Sr2Pd2Ag (space group Immm) was studied in hybrid DFT (HSE06), where its theoretical band-gap energy equals 0.00 eV.

Within MACE-MPA-0 (machine-learned potential), FeCo4AgGa2 (space group P4/mmm) is found to have a formation energy per atom of -0.03 eV atom⁻¹.

CrPt9Au2 (space group P4/mmm) (constrained to the CrPt9Cu2 lattice) was studied in HISS, where its theoretical band-gap energy equals 0.00 eV.

C8H7SbTe2 (space group P21) (-1% biaxial strain in the (001) plane) was studied in HSE06+D3(BJ), where its theoretical minimum direct band gap equals 1.147 eV.

AgPb2GaS4 (space group Pmn21) was studied in PET-MAD-S 1.6 (machine-learned potential), where its V/N equals 27.5 A^3/atom.

BeCu2GeTe4 (space group I-4) was studied in rSCAN (remark: doubtful: it includes the strain energy of another functional's geometry), where its formation energy per atom equals -0.22 eV atom⁻¹.

CoAu3Al4 (space group P-3m1) was studied in DFT-PBEsol, where its formation energy per atom equals -0.32 eV atom⁻¹.

ordered Zr0.5Ti0.5GeO4 (space group I-4) was studied in hybrid DFT (HSE06), where its unit-cell edge length a equals 4.770 Å, its cell length c equals 10.42 Å, its D_calc equals 5.778 g/cm^3, its ⟨dNN⟩ equals 1.817 Å, its smallest first-neighbour distance of zirconium equals 2.095 Å and its maximum first-shell Zr–neighbour separation r_max equals 2.279 Å.

Ba2CaScTi2O9 (space group P-3m1) was studied in DFT-PBEsol, where its theoretical band-gap energy equals 0.00 eV.

Within DFT-PBEsol, Fe7Pt2Ni5 (space group P4/mmm) is found to have a density of electronic states g(E) within roughly 0.4 eV on either side of the Fermi level of 0.818 states/eV per atom, a spin polarization near the Fermi level of -40.19 % and a largest local magnetic moment (spin contribution) of 2.632 μB.

Within PBEsol+SOC, Ru7Si2O12 (space group C2/c) (constrained to the Fe7Si2O12 lattice) is found to have a density of electronic states g(E) within roughly 0.4 eV on either side of the Fermi level of 0.699 states/eV per atom, a largest local magnetic moment (spin contribution) of 1.701 μB and a magnitude of the largest atomic orbital magnetic moment of 0.096 μB.

Within DFT (r2SCAN), LuIn3 (space group Pm-3m) is found to have a theoretical band-gap energy of 0.00 eV. Measurements on it find a band gap of 0 eV (AuCu3 type, a metal, no gap).

FeNi2S4 (space group Fd-3m) (on the lattice of FeCr2S4) was studied in DFT-PBEsol, where its net magnetic moment μ equals 0.21 μB/atom.

Pd6Ni (space group C2/m) was studied in MACE-MPA-0 (machine-learned potential), where its V/N equals 14.9 A^3/atom.

Sr2SnI6 (space group R-3m) was studied in DFT (LDA), where its orientationally averaged effective hole mass (harmonic average) equals 2.012 m_0.

Sn2SbTe2Se (space group Pm) was studied in LAK (remark: doubtful: it includes the strain energy of another functional's geometry), where its formation energy per atom equals -0.09 eV atom⁻¹.

Within vdW-DF-cx, VRe7 (space group P4/mmm) (on the lattice of VW7) is found to have a density of electronic states g(E) within roughly 0.2 eV on either side of the Fermi level of 1.003 states/eV per atom.

ordered Bi2Se0.5S0.5Te2 (space group Pm) was studied in OFR2, where its conduction-band effective mass equals 0.20 m_0.

open-framework Si (Si24) (space group Cmcm) was studied in DFT (LDA), where its orientationally averaged effective hole mass (harmonic average) equals 0.295 m_0. When Si (Fd-3m) is measured, the hole mass is 0.52 m_e (density-of-states, heavy and light bands, split-off band excluded).

Within SCAN0, ordered Hf0.5Zr0.5O2 (space group Cmmm) ([100], [001] shear strain component = +2.25%) is found to have a theoretical minimum direct band gap of 6.407 eV.

Within DFT (r2SCAN), Pb2Cd2SnSe5 (space group P-1) (pressurized to 1 GPa) is found to have a theoretical band-gap energy of 0.59 eV.

Within rSCAN, PdNi2 (space group P-3m1) (+1.5% biaxial strain in the (0001) plane, other dimensions held) is found to have a theoretical band-gap energy of 0.00 eV.

Within rSCAN, CuBiSeTe (space group R-3m) (remark: doubtful: it includes the strain energy of another functional's geometry) is found to have a formation energy per atom of -0.20 eV atom⁻¹.

Within DFT-PBEsol, CrPt5 (space group P4/mmm) is found to have a net magnetic moment μ of 0.07 μB/atom.